Computed values

Within r2SCAN, In on Si's site near the interface of pseudomorphic Si0.75Ge0.25 on Si(001) (3.4 Å into the Si0.75Ge0.25 from interface 1) (remark: one site in one model; shallow levels aren't counted) is found to have a stable charge state across the Si$_{0.75}$Ge$_{0.25}$ band gap of -1 e.